Calculated properties

According to DFT-PBE, MgGeN2 in P3m1, no. 156 (remark: doubtful: it includes the strain energy of another functional's geometry) has a formation enthalpy of -0.4 eV/atom.
At the BLYP level, a neutral vacant C site (VC) (site 1 of 4) in GeSi4C4Sn in Cm, no. 8 (30-atom cell, from the pure elements) (remark: doubtful: it includes the strain energy of another functional's geometry) shows an E_f of 0.8 eV.